Computed values

We ran DFT-LDA on the Vac_Sb[0] defect (site 2 of 2) in a sheet of antimony trisulfide (S-rich case, periodic cell with 30 atoms) (remark: doubtful: it includes the strain energy of another functional's geometry) and found that its formation energy is 1.83 eV.
When Zr2FeSi2 (zirconium iron silicide) (P4/mbm) is calculated with BEEF-vdW (remark: doubtful: it includes the strain energy of another functional's geometry), the formation energy per atom is -0.72 eV atom⁻¹.
We ran HSE on a neutral H interstitial in BaMg2Ag4 (I4/mmm) (28-atom cell, from the pure elements) (remark: doubtful: it includes the strain energy of another functional's geometry) and found that its formation energy is 0.22 eV.
When intermetallic Sc4RuCo (I422) is calculated with r2SCAN+rVV10, the average volume per atom is 19.0 Å^3/atom.
We ran rev-vdW-DF2 on the (100) surface of IrBiSb (P21/c) (6.1 Å film) (remark: doubtful: it includes the strain energy of another functional's geometry) and found that its surface energy is 0.97 J/m^2.
We ran r²SCAN on a (001)-oriented surface of intermetallic Ag8Cu (C2/m) (slab thickness = 10.7 Å) (remark: doubtful) and found that its density of electronic states g(E) within roughly 0.2 eV on either side of the Fermi level is 0.284 states/eV per atom.
When a (010)-oriented surface of BaAg2Te2 (barium silver telluride) (Pnma) (slab thickness = 9.2 Å) is calculated with DFT-LDA, the electron affinity χ is 3.45 eV.
We ran r²SCAN on a (101)-oriented surface of intermetallic Zr5Ag (P4/mmm) (slab thickness = 12.2 Å) and found that its mean nearest-neighbour distance is 3.028 Å, its distance between the top and bottom atomic planes of the slab is 11.10 Å and its separation of the closest pair of atoms is 2.952 Å.
When NiCu6 (P-1) is calculated with HSE, the average volume per atom is 11.7 Å^3/atom.
We ran BEEF-vdW on the Sr_Ba defect (9-fold site) in Ba5Al5P (barium aluminum phosphide) (P-6m2) (1/15 substitution) (remark: doubtful: it includes the strain energy of another functional's geometry) and found that its ΔE_sub is 0.16 eV.
When Pt substituting for Cr in KCrO2 (C2/m) (1 in 8) is calculated with r²SCAN, the largest on-site spin moment is 2.863 Bohr magnetons.
We ran HISS on a (100)-oriented surface of Cu2GeMgSe4 (I-42m) (slab thickness = 14.3 Å) and found that its calculated minimum vertical band gap is 1.685 eV.
We ran GGA-PBEsol on the Vac_Ga[0] defect (5-fold site) in intermetallic BaGa3Al4 (P4/mmm) (32-atom simulation cell) and found that its density of electronic states g(E) within roughly 0.4 eV on either side of the Fermi level is 0.282 states/eV per atom.
When a (10-11)-oriented surface of Ta3In2Se6 (tantalum indium selenide) (R32) (slab thickness = 10.1 Å) is calculated with r²SCAN, the workfunction is 4.13 eV.
We ran GGA-PBEsol on CeSbTe (P4/nmm) and found that its density of electronic states g(E) within roughly 0.2 eV on either side of the Fermi level is 3.368 states/eV per atom, its spin polarization P close to the Fermi level is 85.96 % and its largest on-site spin moment is 0.603 Bohr magnetons.
When LiAg4Cu (Amm2) is calculated with HISS, the calculated bandgap is 0.00 eV.
When Ga2PbBr6 (gallium lead bromide) (R3) is calculated with r2SCAN+D3(BJ), the average volume per atom is 33.3 Å^3/atom.
When Cs4IrO4 (cesium iridium oxide) (C2/m) is calculated with HSEsol (remark: doubtful: the run may have ended in a false, metastable or unconverged electronic or spin state), the calculated bandgap is 1.42 eV.
When the Va_O[0] defect (4-fold site) in CdVO3 (cadmium vanadium oxide) (Pnma) (40-atom supercell, referenced to the pure elements) is calculated with HSE, the formation energy is 3.86 eV.
When the (010) surface of YNbO4 (P2/c) (10.8 Å film) is calculated with r2SCAN+D3(BJ), the E_vac − E_VBM is 7.34 eV.
We ran TASK on FrCoF3 (francium cobalt fluoride) (P63/mmc) and found that its largest on-site spin moment is 2.747 Bohr magnetons.
When YNiP2 (yttrium nickel phosphide) (I-4m2) is calculated with OFR2, the density of electronic states g(E) within roughly 0.2 eV on either side of the Fermi level is 0.327 states/eV per atom and the average band velocity magnitude at EF is 5.904 10⁵ m/s.
When intermetallic Zr4CoNi (Cmme) is calculated with r²SCAN, the formation energy per atom is -0.25 eV atom⁻¹.
We ran r²SCAN on the La_i[0] defect in LaZnSi (lanthanum zinc silicide) (I-4m2) (30-atom supercell, referenced to the pure elements) and found that its formation energy is 3.09 eV.